DFT results

RbLaSn2S6 (space group P4/mmm) by SevenNet-l3i5 (machine-learned potential) → volume 25.5 Å3/atom
Nb1 O3 Rb1 (space group P4mm) by PBE → theoretical E$_g$ 1.62 eV
Al1 Ga1 In1 S6 Sc1 (space group R3) by PBEsol → electron effective mass 0.49 m_e
Hf1 O8 Si2 Zr1 (space group I$\bar{4}$m2), -0.5% isotropic strain within the (110) plane by PBE → harmonic average of the effective mass of holes over crystal directions 2.277 m_e, ΔE vs. the undeformed cell 0.627 meV per atom, direction-averaged in-plane stress σ$_{ip}$ (positive for tension) -1.622 GPa